DFT results

| Formula | Symmetry | Method | Result |
|---|---|---|---|
| Ba2Nb2O7 | C2/m | DFT-r2SCAN | average Ba Bader charge 1.66 e; average Nb Bader charge 2.69 e; average O Bader charge -1.24 e |
| monoclinic AgNbTe2 | #8 | r2SCAN+rVV10 | average Ag Bader charge 0.20 e; average Nb Bader charge 1.02 e; average Te Bader charge -0.61 e |
| hexagonal Sc6MnAl2 | #189 | DFT-r2SCAN | average Sc Bader charge 1.20 e; average Mn Bader charge -2.79 e; average Al Bader charge -2.21 e |
| cubic ScTiFe4 | #216 | DFT-r2SCAN | average Sc Bader charge 1.46 e; average Ti Bader charge 1.17 e; average Fe Bader charge -0.66 e |
| Hf4MnRu3 | P4/mmm | DFT-r2SCAN | average Hf Bader charge 1.46 e; average Mn Bader charge -1.12 e; average Ru Bader charge -1.58 e |
| orthorhombic LiBaScSe3 | #63 | DFT-r2SCAN | average Li Bader charge 0.86 e; average Ba Bader charge 1.47 e; average Sc Bader charge 1.82 e; average Se Bader charge -1.38 e |
| tetragonal La2Rh2Sn | #127 | DFT-r2SCAN | average La Bader charge 1.37 e; average Rh Bader charge -1.13 e; average Sn Bader charge -0.47 e |
| orthorhombic Ti6MnFe5 | #65 | DFT-r2SCAN | average Ti Bader charge 1.28 e; average Mn Bader charge -1.06 e; average Fe Bader charge -1.32 e |
| monoclinic Sr2GdIrO6 | #14 | DFT-r2SCAN | average Sr Bader charge 1.62 e; average Gd Bader charge 2.08 e; average Ir Bader charge 2.05 e; average O Bader charge -1.23 e |
| tetragonal Sr2MgPd4Sn3 | #115 | DFT-r2SCAN | average Sr Bader charge 1.42 e; average Mg Bader charge 1.47 e; average Pd Bader charge -1.11 e; average Sn Bader charge 0.04 e |
| orthorhombic Mg3Pd3Zn2 | #71 | DFT-r2SCAN | average Mg Bader charge 1.58 e; average Pd Bader charge -1.51 e; average Zn Bader charge -0.09 e |
| Tutton's salt Cs2Mn(SO4)2·6H2O | - | r2SCAN+U | average Cs Bader charge 0.92 e; average Mn Bader charge 1.62 e; average H Bader charge 0.64 e; average S Bader charge 4.06 e; average O Bader charge -1.38 e |
| triclinic Bi6FeNb3O18 | #1 | r2SCAN+U | average Bi Bader charge 1.99 e; average Fe Bader charge 1.93 e; average Nb Bader charge 2.83 e; average O Bader charge -1.24 e |
| hexagonal Ca2Pt6Ge3 | #189 | DFT-r2SCAN | average Ca Bader charge 1.45 e; average Pt Bader charge -0.69 e; average Ge Bader charge 0.42 e |
| CaAu2BiSb | P21/m | r2SCAN+rVV10 | average Ca Bader charge 1.47 e; average Au Bader charge -0.74 e; average Bi Bader charge 0.06 e; average Sb Bader charge -0.04 e |
| monoclinic Ba3Mg2In4 | #12 | DFT-r2SCAN | average Ba Bader charge 1.18 e; average Mg Bader charge 1.11 e; average In Bader charge -1.44 e |
| Eu3SbO7 | Cmcm | DFT-r2SCAN | average Eu Bader charge 2.09 e; average Sb Bader charge 3.06 e; average O Bader charge -1.33 e |
| orthorhombic BaGaO(BO3) | #56 | DFT-r2SCAN | average Ba Bader charge 1.65 e; average Ga Bader charge 1.93 e; average B Bader charge 2.41 e; average O Bader charge -1.50 e |
| tetragonal CdZnSn2Sb4 | #82 | r2SCAN+rVV10 | average Cd Bader charge 0.31 e; average Zn Bader charge 0.34 e; average Sn Bader charge 0.38 e; average Sb Bader charge -0.35 e |
| Ba2PdCmO6 | Fm-3m | DFT-r2SCAN | average Ba Bader charge 1.59 e; average Pd Bader charge 1.48 e; ⟨q_Bader⟩(Cm) 2.22 e; average O Bader charge -1.15 e |
| orthorhombic Fe14CoGa | #65 | DFT-r2SCAN | average Fe Bader charge 0.03 e; average Co Bader charge -0.24 e; average Ga Bader charge -0.14 e |
| tetragonal Sc3MgPt4 | #123 | DFT-r2SCAN | average Sc Bader charge 1.68 e; average Mg Bader charge 1.62 e; average Pt Bader charge -1.67 e |
| orthorhombic GdYRh2Ga | #44 | DFT-r2SCAN | average Gd Bader charge 1.44 e; average Y Bader charge 1.64 e; average Rh Bader charge -1.46 e; average Ga Bader charge -0.16 e |
| Ca2Rh4Ga3Sn | P-4m2 | DFT-r2SCAN | average Ca Bader charge 1.45 e; average Rh Bader charge -1.00 e; average Ga Bader charge 0.25 e; average Sn Bader charge 0.39 e |